{"formula": "monoclinic HfO2", "case": "complex of W at the Hf position and Sn at the Hf position, charge 0, spin 1, about C1 symmetry, nucleus: W with 7 O at 2.02 to 2.19 Å, part of the defect and with the most spin", "xc": "DFT-HSE06", "atomic spin population (Voronoi partitioning) [electrons]": 1.510, "l = 0 projected spin population in the atom's PAW sphere [electrons]": 0.071, "p contribution to the site's PAW-sphere spin magnetisation [electrons]": 0.006, "d-orbital spin population in the atom's PAW sphere [electrons]": 1.435, "f component of the site's PAW-sphere spin magnetisation [electrons]": 0.001}
{"formula": "4H-SiC", "case": "Re at the Si position, 4H polytype, charge +2, spin 1/2, on the quasi-cubic site of Si, about C1 symmetry, nucleus: Si with 4 C at 1.86 to 1.92 Å, 3.11 Å from the atom with the most spin, mean of 3 alike", "xc": "PBEsol on HSE06 geometries", "atomic spin population (Voronoi partitioning) [electrons]": 0.025}